DFT results

| crystal | space group | case | theory | result |
|---|---|---|---|---|
| Ba2ZrReO6 | Fm-3m | transition: Néel | r2SCAN fit to orders | Curie-Weiss temperature by the fit to orders -758 K |
| Pb6C24ClF11 | P1 | - | r2SCAN+rVV10 | volume 13.3 Å³ per atom |
| triclinic AgPbVO4 | P-1 | - | r2SCAN | shear modulus 8.2 GPa; Young's modulus 21 GPa |
| Y3Ni3BiSb2 | Imm2 | - | r2SCAN | net moment 0.00 μB per atom |